## trigonal InGaAl4P6 in P3m1, No. 156, neutral aluminum-on-indium antisite defect (Al(In)), 48-atom host supercell, chemical potentials taken from the elemental phases
PBEsol results
defect formation energy: -0.97 eV

## Ir$_{2}$Co$_{2}$PtAl$_{5}$ in C2/m, neutral aluminum vacancy (next to 6 Al, 3 Co, 3 Ir and 2 Pt), supercell size: 30 atoms, reference: pure elements
PET-MAD-S 1.6 (machine-learned potential) results
remark: doubtful: it relaxed to a cell whose proportions differ from the given one's by over 8%
defect formation energy: 2.22 eV

## 2H-niobium ditelluride, neutral niobium vacancy, 24-atom supercell, Te-rich conditions
r2SCAN+rVV10 results
remark: doubtful: it includes the strain energy of another functional's geometry
defect formation energy: 1.15 eV

## MgTi4InC2 in P-6m2, neutral In-on-Mg antisite, 32-atom cell, from the pure elements
PET-OMAD-S (machine-learned potential) results
defect formation energy: -1.14 eV

## ScSi$_{2}$TaO$_{8}$ in I-4, neutral tantalum on the silicon site (site 1 of 2), supercell size: 24 atoms, reference: pure elements
r2SCAN results
remark: doubtful
defect formation energy: 1.68 eV

## La$_{2}$Ir$_{2}$Ni in C2/m, neutral interstitial hydrogen, supercell size: 30 atoms, reference: pure elements
PBEsol results
defect formation energy: -0.28 eV

## CaPd4Al6 in P-6m2, neutral Pd-on-Al antisite (12-fold site), 33-atom cell, from the pure elements
SevenNet-0 (machine-learned potential) results
defect formation energy: 0.05 eV

## Sr$_{2}$Pt$_{4}$GaAl$_{3}$ in P-4m2, neutral aluminum vacancy (5-fold site), supercell size: 30 atoms, reference: pure elements
r2SCAN+D3(BJ)-ATM results
defect formation energy: 2.29 eV

## BaMg$_{2}$AgIn in I4mm, neutral interstitial oxygen, supercell size: 45 atoms, reference: pure elements
r2SCAN results
defect formation energy: -3.65 eV

## MnTe$_{2}$S$_{6}$ in C2/m, neutral interstitial tellurium, supercell size: 27 atoms, reference: pure elements
LDA results
remark: doubtful: it includes the strain energy of another functional's geometry
defect formation energy: 1.25 eV

## Ca$_{3}$InN$_{3}$ in P6$_{3}$/m, neutral indium vacancy, supercell size: 28 atoms, reference: pure elements
r2SCAN+D4 results
defect formation energy: 3.57 eV

## Ga4Al2N5P in Cm, neutral N vacancy (site 4 of 5), 36-atom cell, from the pure elements
SG4 results
defect formation energy: 3.72 eV

## Sc$_{4}$FeRh$_{3}$ in I4/mmm, neutral iron vacancy, supercell size: 32 atoms, reference: pure elements
LDA results
remark: doubtful: it includes the strain energy of another functional's geometry
defect formation energy: 0.58 eV

## Sr2ZnGa4Ge3 in P-4m2, neutral Ga vacancy (site 3 of 3), 30-atom cell, from the pure elements
r2SCAN+SOC results
remark: doubtful: it includes the strain energy of another functional's geometry
defect formation energy: 0.81 eV

## BaFeCoP$_{2}$ in I-4m2, neutral barium vacancy, supercell size: 25 atoms, reference: pure elements
vdW-DF results
remark: doubtful: it includes the strain energy of another functional's geometry
defect formation energy: 2.05 eV

## CdHg$_{5}$S$_{6}$ in P1, neutral mercury vacancy (site 3 of 3), supercell size: 24 atoms, reference: pure elements
rVV10 results
defect formation energy: 2.35 eV